Computed values

- CH2(ads) on Cl-precovered Mo(110) with an Cl areal density of 8.9 × 10^14 cm⁻², slab cell with a surface area of 1.12 nm²: rev-vdW-DF2 (remark: the layer rearranges into a higher form than its reference, and a lower one may exist) net Bader charge on the adsorbate -0.74 e, work function change on adsorption -0.16 eV, highest harmonic wavenumber of the adsorbate 2959 cm-1
- COOH adsorbed on Al-terminated NiAl(100): rev-vdW-DF2 net Bader charge on the adsorbate -1.02 e, work function change on adsorption (one adsorbate per 1.0 nm²) -0.43 eV, highest harmonic wavenumber of the adsorbate 3476 cm-1